| Formula | Space group | Theory | Remark | Result |
|---|---|---|---|---|
| Ge1 In2 Li1 | F-43m, #216 | PET-OMAD-S (machine-learned potential) | - | elastic constant C11 31.87 GPa; elastic constant C12 49.67 GPa; elastic constant C44 2.79 GPa |
| Al2 Mo1 | Fm-3m, #225 | EAM (force field) | doubtful: the cell is unstable against strain in DFT | elastic constant C11 24.64 GPa; elastic constant C12 54.00 GPa; elastic constant C44 -29.84 GPa |
| Fe1 S3 Sc1 | Pm-3m, #221 | SevenNet-0 (machine-learned potential) | - | elastic constant C11 184.1 GPa; elastic constant C12 74.81 GPa; elastic constant C44 -0.67 GPa |
| As1 Ga3 N4 | P3m1, #156 | PET-OMat-S (machine-learned potential) | - | elastic constant C11 255.3 GPa; elastic constant C12 93.93 GPa; elastic constant C13 57.65 GPa; elastic constant C33 155.2 GPa; elastic constant C44 -66.17 GPa |
| C4 Ge2 Pb1 Si5 | P3m1, #156 | SevenNet-0 (machine-learned potential) | - | elastic constant C11 122.0 GPa; elastic constant C12 50.96 GPa; elastic constant C13 53.47 GPa; elastic constant C33 62.65 GPa; elastic constant C44 -50.10 GPa |
| Au2 Cd1 Ni1 Zn4 | R-3m, #166 | MACE-MPA-0 (machine-learned potential) | - | elastic constant C11 155.2 GPa; elastic constant C12 94.72 GPa; elastic constant C13 70.74 GPa; elastic constant C33 138.4 GPa; elastic constant C44 7.90 GPa |
| C2 Si1 W1 | P3m1, #156 | MACE-MPA-0 (machine-learned potential) | - | elastic constant C11 251.5 GPa; elastic constant C12 247.3 GPa; elastic constant C13 134.4 GPa; elastic constant C33 411.8 GPa; elastic constant C44 -1837 GPa |
| Hf1 Nb1 Se4 | P-4m2, #115 | MACE-MPA-0 (machine-learned potential) | - | elastic constant C11 90.40 GPa; elastic constant C12 88.40 GPa; elastic constant C13 50.29 GPa; elastic constant C33 97.48 GPa; elastic constant C44 -41.78 GPa |
| Al4 N3 P1 | P-6m2, #187 | PBE+D3(BJ) | doubtful: the cell is unstable against strain in DFT | elastic constant C11 162.8 GPa; elastic constant C12 292.8 GPa; elastic constant C13 40.63 GPa; elastic constant C33 62.75 GPa; elastic constant C44 22.97 GPa |
| O1 Rb1 Tl1 | P4/nmm, #129 | SevenNet-l3i5+D3(BJ) (machine-learned potential) | - | elastic constant C11 15.97 GPa; elastic constant C12 18.21 GPa; elastic constant C13 9.43 GPa; elastic constant C33 33.09 GPa; elastic constant C44 4.25 GPa |
| K1 N1 Sr1 | P4_2/mmc, #131 | GGA-PBE | doubtful: the cell is unstable against strain in DFT | elastic constant C11 56.99 GPa; elastic constant C12 52.47 GPa; elastic constant C13 0.72 GPa; elastic constant C33 48.32 GPa; elastic constant C44 -70.09 GPa |
| NbGa2 | P6222 | PET-MAD-S 1.6 (machine-learned potential) | doubtful: the cell is unstable against strain in DFT | elastic constant C11 167.2 GPa; elastic constant C12 93.81 GPa; elastic constant C13 77.42 GPa; elastic constant C33 276.3 GPa; elastic constant C44 -9.18 GPa |